Relaxed structures from a DFT study of a free-standing (10-10) film of 6 cation layers cut from wurtzite (P63mc) ZnO; 2×1 cell, bare, doped with 2 N for O and 1 O vacancy per 34 Å² cell

They can include metastable forms, forms that only their symmetry keeps from distorting, and reference structures, such as a clean host or a free molecule. Many lattices were held, and may come from another functional. Learned potentials proposed many of the starting structures, and made any amorphous part.

A film (2 N, 21 O and 24 Zn atoms), relaxed in r2SCAN+rVV10:
47
Lattice="6.4613 0 0 0 5.2 0 0 0 29.1" pbc="T T F"
O 3.214 1.99 6.999
O 6.445 1.99 7.003
Zn 3.214 0.178 7.335
Zn 6.444 0.177 7.338
Zn 1.599 2.59 7.824
Zn 4.828 2.59 7.824
O 1.599 4.558 7.955
O 4.829 4.558 7.955
O 1.605 1.959 9.775
O 4.832 1.959 9.775
Zn 1.605 5.198 9.866
Zn 4.831 5.198 9.866
Zn 3.219 2.568 10.704
Zn 6.449 2.568 10.697
O 6.449 4.548 10.746
O 3.218 4.549 10.754
O 3.225 1.956 12.589
O 6.456 1.956 12.581
Zn 3.224 5.183 12.623
Zn 6.455 5.183 12.614
Zn 1.607 2.576 13.521
Zn 4.844 2.576 13.521
O 1.606 4.553 13.542
O 4.843 4.553 13.542
O 1.607 1.957 15.39
O 4.854 1.957 15.39
Zn 1.603 5.182 15.406
Zn 4.857 5.182 15.406
Zn 0 2.58 16.35
Zn 3.23 2.576 16.314
O 3.23 4.553 16.323
O 6.46 4.559 16.361
O 0.004 1.965 18.211
O 3.235 1.954 18.172
Zn 0.003 5.19 18.228
Zn 3.234 5.18 18.167
Zn 1.64 2.553 19.182
Zn 4.83 2.553 19.183
O 1.625 4.55 19.157
O 4.842 4.55 19.157
Zn 1.896 0.077 20.943
Zn 4.576 0.078 20.944
N 1.713 1.97 21.084
N 4.762 1.97 21.085
Zn 0.007 2.182 21.514
Zn 3.237 2.741 21.875
O 3.236 4.595 22.101

A film (2 N, 21 O and 24 Zn atoms), relaxed in r2SCAN+rVV10:
47
Lattice="6.4613 0 0 0 5.2 0 0 0 29.1" pbc="T T F"
O 3.222 1.938 7.02
O 6.451 1.938 7.02
Zn 3.223 0.125 7.353
Zn 6.451 0.125 7.353
Zn 1.606 2.536 7.843
Zn 4.836 2.537 7.846
O 1.607 4.505 7.968
O 4.837 4.505 7.973
O 1.61 1.905 9.793
O 4.841 1.904 9.795
Zn 1.61 5.144 9.876
Zn 4.841 5.143 9.884
Zn 3.225 2.512 10.72
Zn 6.456 2.512 10.721
O 3.223 4.493 10.762
O 6.458 4.493 10.762
O 0 1.901 12.603
O 3.228 1.902 12.602
Zn 0.008 5.131 12.625
Zn 3.22 5.131 12.625
Zn 1.614 2.521 13.547
Zn 4.845 2.513 13.549
O 4.844 4.492 13.532
O 1.614 4.499 13.564
O 1.617 1.9 15.405
O 4.847 1.898 15.412
Zn 1.617 5.132 15.424
Zn 4.847 5.128 15.366
Zn 0.014 2.481 16.423
Zn 3.22 2.482 16.424
O 3.241 4.48 16.353
O 6.454 4.48 16.352
Zn 3.467 0.065 18.087
Zn 6.231 0.064 18.086
N 3.262 1.941 18.308
N 6.437 1.94 18.307
Zn 1.619 2.085 19.119
Zn 4.85 2.577 19.144
O 4.849 4.555 19.289
Zn 4.849 0.183 21.1
O 1.618 2.114 21.214
O 4.85 2.113 21.186
Zn 3.252 2.975 21.647
Zn 6.446 2.975 21.648
Zn 1.618 0.291 21.854
O 3.29 4.771 22.078
O 6.407 4.771 22.08

A film (2 N, 21 O and 24 Zn atoms), relaxed in r2SCAN+rVV10:
47
Lattice="6.4613 0 0 0 5.2 0 0 0 29.3" pbc="T T F"
O 3.2 1.968 7.002
O 6.431 1.967 7.005
Zn 3.199 0.154 7.334
Zn 6.429 0.153 7.336
Zn 1.586 2.568 7.826
Zn 4.815 2.568 7.824
O 1.584 4.536 7.955
O 4.814 4.536 7.956
O 1.584 1.935 9.777
O 4.812 1.934 9.775
Zn 1.582 5.175 9.866
Zn 4.809 5.174 9.868
Zn 3.2 2.539 10.704
Zn 6.428 2.539 10.698
O 6.426 4.519 10.744
O 3.194 4.521 10.751
O 3.2 1.924 12.587
O 6.426 1.921 12.58
Zn 6.421 5.148 12.61
Zn 3.179 5.152 12.619
Zn 1.579 2.545 13.516
Zn 4.818 2.532 13.531
O 1.567 4.522 13.547
O 4.801 4.512 13.529
O 1.598 1.922 15.374
O 4.837 1.915 15.403
Zn 4.808 5.14 15.373
Zn 1.517 5.156 15.412
Zn 3.203 2.529 16.312
O 3.152 4.518 16.319
Zn 0.008 2.501 16.421
O 6.392 4.493 16.358
Zn 3.468 5.137 18.098
Zn 6.116 0.002 18.186
O 3.314 1.899 18.192
N 0.078 1.87 18.263
Zn 4.971 2.604 19.123
Zn 1.687 2.055 19.154
N 4.712 4.502 19.349
Zn 4.941 0.137 21.105
O 1.839 2.113 21.135
O 4.993 2.073 21.169
Zn 0.146 2.953 21.557
Zn 3.456 3.042 21.662
Zn 1.813 0.293 21.899
O 0.138 4.753 21.979
O 3.456 4.778 22.298

A film (2 N, 21 O and 24 Zn atoms), relaxed in r2SCAN+rVV10:
47
Lattice="6.4613 0 0 0 5.2 0 0 0 29.2" pbc="T T F"
O 3.217 2.076 7.02
O 6.44 2.076 7.02
Zn 3.21 0.262 7.344
Zn 6.447 0.262 7.345
Zn 1.598 2.674 7.843
Zn 4.828 2.667 7.86
O 1.598 4.643 7.97
O 4.829 4.64 7.97
O 1.6 2.046 9.782
O 4.83 2.032 9.811
Zn 1.6 0.093 9.884
Zn 4.83 0.069 9.863
Zn 3.205 2.63 10.748
Zn 6.457 2.63 10.746
O 3.2 4.617 10.771
O 6.46 4.617 10.77
Zn 3.508 0.043 12.598
Zn 6.155 0.043 12.597
O 0.014 1.957 12.591
O 3.19 1.957 12.592
Zn 1.601 2.089 13.711
Zn 4.833 2.582 13.725
N 4.832 4.509 13.717
N 1.601 1.925 15.546
O 4.832 1.909 15.549
Zn 4.832 5.132 15.582
Zn 1.601 0.076 16.025
Zn 3.204 2.529 16.478
Zn 6.46 2.53 16.478
O 3.257 4.503 16.623
O 6.407 4.503 16.623
O 3.227 1.907 18.388
O 6.435 1.907 18.388
Zn 3.248 5.131 18.512
Zn 6.416 5.132 18.512
Zn 4.831 2.549 19.288
Zn 1.6 2.555 19.255
O 1.601 4.518 19.383
O 4.832 4.506 19.446
O 1.599 1.916 21.177
O 4.83 1.912 21.209
Zn 1.599 5.15 21.339
Zn 4.829 5.15 21.396
Zn 3.209 2.735 21.814
Zn 6.45 2.735 21.813
O 3.203 4.542 22.18
O 6.457 4.543 22.18

A film (2 N, 21 O and 24 Zn atoms), relaxed in r2SCAN+rVV10:
47
Lattice="6.4613 0 0 0 5.2 0 0 0 29.2" pbc="T T F"
O 3.201 1.976 7.005
O 6.432 1.977 7.011
Zn 3.198 0.162 7.336
Zn 6.43 0.162 7.333
Zn 1.588 2.576 7.834
Zn 4.815 2.575 7.832
O 1.583 4.544 7.957
O 4.814 4.543 7.954
O 1.591 1.944 9.783
O 4.816 1.941 9.782
Zn 1.573 5.185 9.867
Zn 4.814 5.181 9.862
Zn 3.206 2.537 10.724
Zn 6.433 2.55 10.706
O 3.193 4.521 10.738
O 6.423 4.531 10.755
O 3.218 1.926 12.606
O 6.453 1.937 12.578
Zn 3.197 5.153 12.585
Zn 6.384 5.173 12.622
Zn 1.592 2.539 13.532
O 1.549 4.528 13.534
O 4.791 4.499 13.54
Zn 4.853 2.509 13.616
Zn 1.864 5.164 15.31
Zn 4.536 0.007 15.358
O 1.685 1.912 15.42
N 4.909 1.883 15.459
Zn 0.046 2.108 16.36
Zn 3.355 2.577 16.389
N 3.143 4.484 16.504
Zn 3.304 0.03 18.251
O 0.141 2.05 18.336
O 3.333 1.988 18.369
Zn 0.116 0.191 18.863
Zn 1.78 2.725 19.196
Zn 4.921 2.71 19.152
O 4.912 4.658 19.345
O 1.753 4.659 19.424
O 1.725 2.07 21.145
O 4.965 2.072 21.101
Zn 4.911 0.119 21.326
Zn 1.761 0.119 21.383
Zn 0.109 2.905 21.727
Zn 3.351 2.885 21.734
O 0.093 4.714 22.086
O 3.35 4.675 22.195

A film (2 N, 21 O and 24 Zn atoms), relaxed in r2SCAN+rVV10:
47
Lattice="6.4613 0 0 0 5.2 0 0 0 29.1" pbc="T T F"
O 3.211 2.094 6.981
O 6.442 2.118 7.116
Zn 3.212 0.291 7.387
Zn 6.443 0.296 7.41
Zn 1.638 2.724 7.834
Zn 4.784 2.724 7.834
O 1.599 4.679 8
O 4.825 4.679 8
O 1.644 2.075 9.818
O 4.784 2.075 9.819
Zn 1.628 0.124 9.952
Zn 4.802 0.123 9.952
Zn 6.445 2.804 10.328
O 3.215 4.625 10.747
O 6.445 4.669 10.758
Zn 3.214 2.68 10.886
O 3.213 1.902 12.658
Zn 3.214 5.119 12.738
Zn 6.445 4.686 12.816
N 1.632 4.499 13.621
N 4.796 4.498 13.62
Zn 1.823 2.626 13.853
Zn 4.605 2.626 13.852
Zn 1.589 5.029 15.509
Zn 4.835 5.029 15.508
O 1.606 1.827 15.579
O 4.818 1.827 15.579
Zn 6.443 2.482 16.501
O 3.213 4.445 16.526
O 6.443 4.448 16.526
Zn 3.212 2.477 16.56
O 3.21 1.824 18.395
O 6.441 1.831 18.36
Zn 3.211 5.038 18.405
Zn 6.441 5.046 18.401
Zn 1.585 2.481 19.265
Zn 4.835 2.481 19.266
O 1.593 4.44 19.34
O 4.828 4.44 19.34
O 1.591 1.831 21.171
O 4.828 1.831 21.171
Zn 1.594 5.061 21.29
Zn 4.826 5.061 21.29
Zn 3.21 2.647 21.788
Zn 6.44 2.65 21.798
O 3.21 4.462 22.113
O 6.44 4.465 22.119

A film (2 N, 21 O and 24 Zn atoms), relaxed in r2SCAN+rVV10:
47
Lattice="6.4613 0 0 0 5.2 0 0 0 29.1" pbc="T T F"
O 3.121 1.944 6.988
O 6.347 1.941 6.984
Zn 3.098 0.129 7.304
Zn 6.341 0.124 7.297
Zn 1.501 2.538 7.815
Zn 4.736 2.53 7.827
O 1.489 4.508 7.934
O 4.72 4.504 7.914
O 1.521 1.908 9.751
O 4.752 1.901 9.776
Zn 4.729 5.138 9.8
Zn 1.455 5.155 9.846
Zn 3.126 2.497 10.694
O 3.084 4.492 10.717
O 6.321 4.464 10.725
Zn 6.383 2.467 10.785
Zn 3.394 5.135 12.497
Zn 6.073 5.178 12.548
O 3.218 1.88 12.598
N 6.445 1.852 12.64
Zn 1.581 2.086 13.545
Zn 4.889 2.532 13.584
N 4.678 4.44 13.677
Zn 4.84 5.184 15.419
O 1.675 2.007 15.517
O 4.87 1.939 15.56
Zn 1.649 0.136 15.957
Zn 3.316 2.64 16.443
Zn 6.455 2.627 16.402
O 6.46 4.594 16.506
O 3.271 4.594 16.576
O 0.035 1.993 18.301
O 3.254 1.994 18.336
Zn 6.454 0.016 18.408
Zn 3.28 0.02 18.459
Zn 4.883 2.627 19.206
Zn 1.637 2.65 19.203
O 1.625 4.611 19.318
O 4.881 4.586 19.358
O 1.638 2.001 21.119
O 4.877 1.995 21.126
Zn 1.635 0.035 21.272
Zn 4.876 0.032 21.309
Zn 3.257 2.816 21.735
Zn 0.028 2.82 21.751
O 0.032 4.628 22.116
O 3.248 4.626 22.092
